{"compound": "a-Al3O3N", "system": "reaction Al-N + HCl → Al-Cl + H-N of one molecule with one Al-N bond, at a representative 1.97 Å Al–N bond, with the attacked Al coordinated by 3 O and 2 N, and the leaving N by 4 Al at 88°, 98° and 124° to that bond", "method": "r2SCAN+rVV10", "remark": "this method missed its lab check on reaction energies; a learned potential made the glass; other bonds change too; the search is unsure in glasses with a metal; the molecule falls apart with no barrier", "Gibbs free energy of reaction at 25 °C with each gas at 1 bar [eV]": 2.63, "Gibbs free energy of reaction at 400 °C with each gas at 1 bar [eV]": 3.25, "Gibbs free energy of reaction at 900 °C with each gas at 1 bar [eV]": 4.06}
{"compound": "a-BN with sp² hybridization", "system": "reaction B-N + HBr → B-Br + H-N of one molecule with one B-N bond, single reaction site picked for a low TS: breaking bond 1.44 Å, first shell of attacked B 3 N, first shell of leaving N 3 B, angles to the bond at leaving atom 106° and 112°", "method": "r2SCAN+rVV10", "remark": "this method missed its lab check on reaction energies; the glass is a bond-switching model; the molecule falls apart with no barrier; the attacked bond doesn't fully break", "Gibbs free energy of reaction at 25 °C with each gas at 1 bar [eV]": -0.62, "Gibbs free energy of reaction at 400 °C with each gas at 1 bar [eV]": -0.03, "Gibbs free energy of reaction at 900 °C with each gas at 1 bar [eV]": 0.73}
{"compound": "a-Ta3N5", "system": "reaction Ta-N + NH3 → Ta-NH2 + H-N of one molecule with one Ta-N bond, one typical reaction site, bond length 2.06 Å, first shell of the attacked Ta: 5 N, of the leaving N: 4 Ta at 100°, 112° and 134° to the bond", "method": "r2SCAN+rVV10", "remark": "this method missed its lab check on reaction energies; a learned potential made the glass; other bonds change too; the search is unsure in glasses with a metal; the attacked bond doesn't fully break", "Gibbs free energy of reaction at 25 °C with each gas at 1 bar [eV]": 2.06, "Gibbs free energy of reaction at 400 °C with each gas at 1 bar [eV]": 2.73, "Gibbs free energy of reaction at 900 °C with each gas at 1 bar [eV]": 3.59}
{"compound": "a-SiBCN containing 8 at.% H (Si28B24N54C8H10 cell)", "system": "reaction Si-N + HBr → Si-Br + H-N of one molecule with one Si-N bond, site: one bond selected for low TS energy, length: 1.76 Å, attacked Si neighbours: 4 N, leaving N neighbours: 1 H + 2 Si, angles to the bond at N: 123°, 123°", "method": "r2SCAN+rVV10", "remark": "this method missed its lab check on reaction energies; the glass is a bond-switching model; this glass's gap and easiest reactions may be those of defects; the molecule splits at another bond first; the attacked bond doesn't fully break", "Gibbs free energy of reaction at 25 °C with each gas at 1 bar [eV]": -0.46, "Gibbs free energy of reaction at 400 °C with each gas at 1 bar [eV]": 0.09, "Gibbs free energy of reaction at 900 °C with each gas at 1 bar [eV]": 0.80}